formula & symmetry & case & theory & remark & result \\
\hline
Heusler MgNi$_2$Sn & - & - & r2SCAN + SOC & not checked against measurements & Sharvin conductance per unit area through the (001) plane 0.900 ×10¹⁵ S/m²; Sharvin conductance per unit area through the (110) plane 0.910 ×10¹⁵ S/m²; Sharvin conductance per unit area through the (111) plane 0.932 ×10¹⁵ S/m²; ballistic conductance per area, mean over all planes 0.912 ×10¹⁵ S/m² \\
H-Si(111) surface with each top Si atom singly terminated & - & etch step (*Si)SiF3 + HCl(g) → *SiH + SiClF3(g) (HCl breaking the last Si-Si back bond), 1.15 nm² supercell & HSE06-D3(BJ)//r2SCAN+rVV10 & its k-points omit Γ, so the gap may be too wide & calculated thin-slab energy gap before the reaction step, taking surface states into account 1.85 eV; vacuum-aligned HOMO level of the starting slab -5.75 eV; lowest unoccupied level of the slab relative to the vacuum level before reaction -3.90 eV; calculated gap between the highest occupied and lowest unoccupied levels of the thin slab at the TS, including surface states 1.85 eV; calculated band gap E$_g$ of the thin slab after reaction (surface states included, any gas-phase product removed) 1.85 eV; E$_{HOMO}$ of the reacted slab (E$_{vac}$ = 0, any gas product removed) -5.30 eV \\
the fourth transition state in the aqueous cleavage of the Si-N bond of Si(NH2)3-N(SiH3)2 (a cluster model of silicon nitride) by NH2OH (by its O) & - & 3 further explicit waters, etchant at 1 mol/L, associative path; at this point: Si-N breaks & B3LYP-D4/C-PCM & - & Si–N(leaving group) distance 2.804 Å; modulus of the imaginary frequency ω$_i$ 92 1/cm \\
amorphous In-Ga oxide (In:Ga = 3:1) & - & O atom (bonded to 2 In and 1 Ga; 3.78 Å from the defect) at an O vacancy holding two H (charge 0; as two H on metals; the missing O was bonded to 2 In and 2 Ga; nearest metals Ga at 2.1 Å, In at 2.1 Å, Ga at 2.2 Å, In at 2.5 Å and Ga at 3.3 Å) & LAK on r2SCAN geometries & such values missed their lab check; a learned potential made the glass & C_Q (e²qQ/h) of ¹⁷O 4.80 MHz \\
non-polar orthorhombic (Pbcn) HfO2 with Al on 12.5% of the cation sites and compensating vacancies on 3.12% of the O sites, with the dopants filling adjacent cation planes in turn, normal to the polar phase's b axis & - & relaxed lattice, Hf$_{28}$Al$_4$O$_{62}$ simulation cell & r2SCAN+rVV10 & - & effective coordination number around Al 4.7; mean bond length of aluminum atoms 1.845 Å; effective coordination number around Hf 5.8; mean bond length of hafnium atoms 2.076 Å; effective coordination number around O 2.8; mean bond length of oxygen atoms 2.040 Å \\
monoclinic HfO2 & P21/c & Br on O's site, on the O site with 3 Hf neighbours at a mean 2.08 Å, net spin 0 μB at charge +3 and 1 μB at charge +2 & HISS + one-dimensional multiphonon theory with HSE06 coupling & it has rearranged away from the named sites; a lower electronic state was found; one charge is never the lowest (negative U); from an extrapolated curve; other routes probably dominate; such values missed their lab check badly, and real capture can be far faster & direct NMP electron capture cross section, 300 K, charge state +3 5.9e-16 cm² \\
W/o-Hf$_{0.5}$Zr$_{0.5}$O$_2$/W stack in short circuit ((001)-oriented Pca2_1 film, (110)-oriented metal) & - & 10 cation planes thick, ordered alloy, bcc W strained to fit the film, abrupt single-domain model, polarization counted from cubic fluorite, planes counted from the interface that the polarization points away from & r2SCAN+rVV10 & not checked against measurements & out-of-plane polar off-centering of cations relative to anions in cation plane 8 0.31 Å; out-of-plane polar off-centering of cations relative to anions in cation plane 9 0.31 Å \\
4H-SiC(000$\bar{1}$) passivated with hydrogen except at the sites involved & - & reaction CH3* + H* → CH2* + H2(g) (elimination from an adsorbed fragment; the group's H leaves with the other site's H) at two neighbouring top atoms (C-CH3 and C-H), 0.98 nm² surface cell & r2SCAN+rVV10 & its k-points omit Γ, so the gap may be too wide & position of the reacted slab's lowest empty electronic state relative to E$_{vac}$ after release of any product gas -3.08 eV \\
O at the coincidence interface of Cu(111) with N-terminated TiN(111) & - & substituting on the most open Cu site, one solute atom per 0.66 nm², matched at 4:3 surface cells, rotated by 30°, TiN strained by -2.4% and -2.4% & r2SCAN & not checked against measurements; an idealized interface, with no sites tried inside the TiN; the solute relaxes over 1 Å off that site & E$_{seg}$ relative to an interstitial site in bulk Cu (negative if bound) 0.42 eV \\
Cu2O(100) with 5.6 bridging OH per nm² (a model of copper's native oxide) & - & reaction Ru(tmm)(CO)3 → Ru(tmm)(CO)2* + CO (Ru(tmm)(CO)3 = tricarbonyl(trimethylenemethane)ruthenium) at a full inhibitor layer of 3-hexyne (bound by hexyne + H* → C6H11*; 2.8 per nm²), 1.43 nm² cell & optB88-vdW//r2SCAN+rVV10 & not checked against measurements; the separated products may be too high & E(separated products) − E(separated reactants) 1.85 eV \\
CH$_2$NCH on the Ru/Si-terminated CsCl-type RuSi(110) surface & - & - & rev-vdW-DF2 & - & d$_{min}$(C–Si), adsorbate C to surface Si 1.90 Å; d$_{min}$(C–Ru), adsorbate C to surface Ru 2.21 Å; d$_{min}$(N–Ru), adsorbate N to surface Ru 2.10 Å; longest C–H bond in the adsorbed species 1.10 Å; longest C–N bond in the adsorbed species 1.41 Å \\
cassiterite (SnO$_2$) & - & Mn$_{\mathrm{Sn}}$ defect, ground-state configuration in each charge state & r2SCAN & one charge would lose its carrier to a band; not checked against measurements & (0/-1) defect level above the top of the valence band 2.14 eV; pressure derivative of the (0/-1) level position above the valence-band maximum 40 meV/GPa; ∂(E$_{CBM}$ − ε(0/-1))/∂P 13 meV/GPa \\
Mo(C$_6$H$_6$)$_2$* → Mo(C$_6$H$_6$)* + C$_6$H$_6$* on Mo(110) precovered with 4.6 H atoms/nm² & - & 1.75 nm² surface supercell & r2SCAN+rVV10//rev-vdW-DF2 & the same calculation in rev-vdW-DF2 missed its lab check on clean surfaces' barriers; a lower path, on which other bonds change too, may exist; the path may rise further; only an estimate, as no saddle converged & forward activation barrier from the adsorbed reactant 1.14 eV \\
an adlayer of C6H6 on Si-terminated Mo3Si(110) & - & 2.03 nm² cell & rev-vdW-DF2 & not checked against measurements & average E$_{ads}$ at 3.4 adsorbates/nm², negative for exothermic adsorption -0.54 eV \\
an adlayer of atomic F on Al-terminated Al3Ti(110) & - & 1.4 nm² cell & RPBE//rev-vdW-DF2 & not checked against measurements; the surface itself rearranges & mean formation energy per adsorbate at 12.9 per nm², against F$_2$(g) -4.10 eV; mean formation energy per adsorbate at 17.1 per nm², against F$_2$(g) -4.00 eV \\
amorphous SiO2 with 4.1 OH per nm² & - & band of the rock of CH3 bonded to N (mixed with the antisymmetric deformation of CH3 bonded to N; the highest in wavenumber of 3 such; 2 modes per cell) at the reacting site before the step O-H* + O-Hf(C5H5)(NMe2)2* → (O)2Hf(C5H5)(NMe2)* + HNMe2 (earlier: HfCp(NMe2)3 binds at O-H and loses NMe2 as HNMe2), 1.5 nm² cell & PBEsol & not checked against measurements; one small patch, and a learned potential made the glass & infrared intensity per cell for polarization perpendicular to the surface 1.8 km/mol \\
amorphous InGaZnO4 & - & O atom (bonded to 3 In and 1 Ga; 3.33 Å from the defect) at an O vacancy (charge 0; the missing O was bonded to 1 In, 2 Ga and 1 Zn; nearest metals In at 1.6 Å, Zn at 2.0 Å, Ga at 2.3 Å, Ga at 2.5 Å and Ga at 2.8 Å) & LAK on r2SCAN geometries & such values missed their lab check; a learned potential made the glass & C_Q (e²qQ/h) of ¹⁷O 1.62 MHz \\
the reaction CH3CHCH2* → CH3CHCH* + H* on Co/Si-terminated CoSi(100) & - & - & harmonic transition-state theory on rev-vdW-DF2 & this method missed its lab check on barriers & base-10 logarithm of the forward reaction rate constant in s⁻¹ at 200 °C 3.2; base-10 logarithm of the forward reaction rate constant in s⁻¹ at 300 °C 4.8; base-10 logarithm of the forward reaction rate constant in s⁻¹ at 400 °C 6.0; log₁₀(k_−1/s⁻¹), reverse step, per site with θ = 1 for each reacting adsorbate, T = 300 °C 5.2; log10 of the reactive sticking coefficient at 300 °C -1.5 \\
rutile TiO2 with 1 Al for Ti and 1 F for O in 8 formula units & - & lowest arrangement found, (110) film at -2% biaxial strain, space group Cm, the ideal rutile cell's axes a ≤ b & LDA & the same calculation in PBEsol on the r2SCAN+rVV10 structure missed its lab check & ε$_∞$,aa 6.23; high-frequency dielectric constant along b 6.23; electronic (ion-clamped) permittivity along c 7.22 \\
wurtzite InN & P63mc & Si on In's site & r2SCAN with HSE06 band edges + a hydrogenic model with r2SCAN's band mass & an unsure finite-size correction; this method missed its lab check & (+1/0) defect level above the top of the valence band 0.67 eV; (+1/0) defect level below the bottom of the conduction band 0.01 eV \\
RuCp2 adsorbed on Si0.5Ge0.5(100), with OH on each dimer's Si and H on its Ge, on alternate sides of the row & - & undissociated, 0.82 molecules/nm² & HSE06-D3//r2SCAN+rVV10 & not checked against measurements; one random arrangement of the alloy & adsorption energy E$_{ads}$ (negative = exothermic) -0.88 eV \\
HfS + S⁻ channel of DEA to gaseous HfS$_2$ & - & - & B2GP-PLYP-D3(BJ)//ωB97X-D3(BJ) & not checked against measurements & thermodynamic threshold (T = 0 K) 2.59 eV \\
additional rhodium atom in the amorphous Zr$_{41}$Si$_{11}$N$_{48}$ matrix & - & relaxation started from the biggest holes in the network, averaged over sites & r2SCAN & a learned potential made the glass & q$_{Bader}$(Rh) at the energy minimum -0.78 e; volume of the Bader basin of Rh at its resting site 21.5 Å^3; magnetic moment of Rh at rest 0.0 μ_B; minimum interatomic distance to Rh at its resting site 2.18 Å \\
zinc blende Ga$_{0.75}$Sc$_{0.25}$N doped with 16.7% B on the cation sites & - & relaxed lattice parameters and positions (zero stress), one Ga$_{28}$Sc$_{12}$B$_8$N$_{48}$ SQS, no configurational averaging & LDA & not checked against measurements & cell parameter a 4.428 Å \\